DFT results

TiSe₂ (titanium diselenide), atomically thin sheet, 2L, θ = 180°, Se aligned over a deeper Se atom; r2SCAN+D3(BJ); density of states within about 0.2 eV of the Fermi level 0.260 states/eV per atom; binding energy of the two layers 0.373 J/m²